Simulation summary

DFT (PBEsol) run on VGeSi (F222) (remark: doubtful: it includes the strain energy of another functional's geometry) finished: formation energy = -0.4 eV/atom
SevenNet-l3i5+D3(BJ) (machine-learned potential) run on monoclinic Br4Cl4TaY (P2) finished: formation energy = -1.6 eV/atom
r2SCAN+SOC run on orthorhombic Cl3Cs2I3Pb2 (Pmmm) (remark: doubtful: it includes the strain energy of another functional's geometry) finished: formation energy = -1.5 eV/atom
PET-OMAD-S (machine-learned potential) run on Cu5PdP2As2 (Fmm2) finished: formation energy = 0.1 eV/atom
r2SCAN meta-GGA run on GaAlO3 (R32) finished: formation energy = -2.7 eV/atom
DFT (PBEsol) run on ZrSc5GaTe2 (Amm2) finished: formation energy = -0.8 eV/atom
DFT (PBEsol) run on hexagonal OZr3 (P6322) finished: formation energy = -1.5 eV/atom
DFT (PBE) run on triclinic HfO4S2Te2Zr3 (P1) (remark: doubtful: it includes the strain energy of another functional's geometry) finished: formation energy = -2.2 eV/atom
SevenNet-l3i5 (machine-learned potential) run on triclinic C8NbTaW2Zr4 (P-1) finished: formation energy = -0.6 eV/atom
DFT-LDA run on orthorhombic AlGaInP3 (Imm2) (remark: doubtful: it includes the strain energy of another functional's geometry) finished: formation energy = -0.4 eV/atom
DFT (PBE) run on monoclinic InN3Sc2 (C2/m) finished: formation energy = -1.1 eV/atom
PET-OMat-S (machine-learned potential) run on cubic Ca2LiMg (Fm-3m) finished: formation energy = 0.0 eV/atom